compound	symmetry	system	method	remark	substitutional energy [eV]
magnesium germanium phosphide (MgGeP<sub>2</sub>)	Pna2<sub>1</sub>, No. 33	aluminum dopant on a germanium site, sublattice concentration 1/8	r2SCAN	-	-0.15
cubic rubidium cadmium fluoride	-	strontium dopant on a rubidium site, sublattice concentration 1/8	PET-OMat-S+D3(BJ) (machine-learned potential)	-	-1.68
GeSi15	Cm	Al substituting for Si (site 3 of 15), 1 in 45	r2SCAN	doubtful	0.60
Sc2Ge2S5	P-3m1	Ti substituting for Sc, 1 in 8	rev-vdW-DF2	-	1.85
CsCaH3	R-3m	Y substituting for Ca, under -1% of biaxial strain in the (111) plane (on the ordered crystal's own axes), 1 in 7	r2SCAN	-	0.99
Ge<sub>2</sub>SiN<sub>4</sub>	I-42d, No. 122	antimony dopant on a germanium site, sublattice concentration 1/8	SevenNet-l3i5 (machine-learned potential)	-	2.49
SnSiGe2	P3m1	In substituting for Si (site 3 of 3), 1 in 9	MACE-MPA-0 (machine-learned potential)	-	0.25
half-Heusler MnCoSb	-	nickel dopant on a cobalt site, sublattice concentration 1/8	MACE-MPA-0 (machine-learned potential)	-	-0.37
Al<sub>2</sub>PAs	R3m, No. 160	tin dopant on an aluminum site (next to 3 As and 1 P), sublattice concentration 1/14	LDA	doubtful: it includes the strain energy of another functional's geometry	1.94
CuAu-ordered Ga2SbAs	P-4m2	S substituting for Sb, 1 in 8	WC	doubtful	-0.39
WGeSi	I4mm, No. 107	aluminum dopant on a silicon site, sublattice concentration 1/9	PET-MAD-S 1.6 (machine-learned potential)	-	-0.25
InGaAl2O6	R3	Sn substituting for Al (site 2 of 2), 1 in 8	MACE-MPA-0 (machine-learned potential)	-	4.37
GaAlAs<sub>2</sub>	P2/m, No. 10	germanium dopant on an arsenic site (next to 1 Al, 1 As and 2 Ga), sublattice concentration 1/16	PBE	doubtful: it includes the strain energy of another functional's geometry	0.91
FeNi2	I4/mmm	Mn substituting for Fe, 1 in 9	r2SCAN	doubtful: it includes the strain energy of another functional's geometry	-0.03
NbWSe<sub>4</sub>	P-6m2, No. 187	molybdenum dopant on a tungsten site, sublattice concentration 1/4	PBE+D3(BJ)	-	-0.39
Sn<sub>2</sub>GeSiO<sub>8</sub>	Cmmm, No. 65	antimony dopant on a tin site, sublattice concentration 1/4	SevenNet-l3i5 (machine-learned potential)	-	1.42